First-principles data

Task: estimate the rev-vdW-DF2 result for Ti2PtS6 (space group P-3m1).
Answer: energy of formation -1.13 eV per atom

Task: estimate the DFT-HSE06 result for Co4InSc5 (space group P4/mmm) (remark: doubtful).
Answer: energy of formation -0.53 eV per atom

Task: estimate the OFR2 result for BaHgCu2P2 (space group P-3m1).
Answer: energy of formation -0.33 eV per atom

Q: What does rev-vdW-DF2 give for PtMo2Se4Te2 (space group P-6m2)?
A: The energy of formation is -0.40 eV per atom.

Task: estimate the TM result for Mo2PtRh (space group Cmmm).
Answer: energy of formation -0.24 eV per atom

Q: What does MACE-MPA-0 (machine-learned potential) give for BaNi3 (space group R-3m)?
A: The energy of formation is 0.00 eV per atom.

Q: What does DFT-PBEsol give for monoclinic zinc tungstate?
A: The energy of formation is -2.00 eV per atom.
In experiments on ZnWO4 (P2/c), the formation enthalpy is -294.6 kcal/mol, or -2.129 eV/atom (sanmartinite, 298 K).

Q: What does r2SCAN+rVV10 give for Ti5Se6Te4 (space group P-3m1)?
A: The energy of formation is -1.11 eV per atom.

Task: estimate the DFT-r2SCAN result for Ca2O6TaZr (space group R3).
Answer: energy of formation -3.31 eV per atom

Task: estimate the optPBE-vdW result for HgPb2SSeTe (space group Cm).
Answer: energy of formation -0.35 eV per atom

Q: What does DFT-r2SCAN give for ClIMg4P2 (space group R-3m)?
A: The energy of formation is -1.07 eV per atom.

Q: What does DFT-PBEsol give for AgAl4Ba2Pd3 (space group P-4m2)?
A: The energy of formation is -0.55 eV per atom.

Task: estimate the DFT-r2SCAN result for Mg2ScWO6 (space group R3) (R3 order with 12% unlike pairs).
Answer: energy of formation -2.73 eV per atom

Task: estimate the DFT-HSE06 result for Ba2CaRuS6 (space group I4/m) (remark: doubtful: it includes the strain energy of another functional's geometry).
Answer: energy of formation -1.34 eV per atom

Q: What does LAK give for AuRhSe2 (space group P63/mmc)?
A: The energy of formation is -0.46 eV per atom.

Task: estimate the SCAN result for CuCr2S4 (copper thiochromite) (space group C2/m) (remark: not the ground state; doubtful: it includes the strain energy of another functional's geometry).
Answer: energy of formation -0.64 eV per atom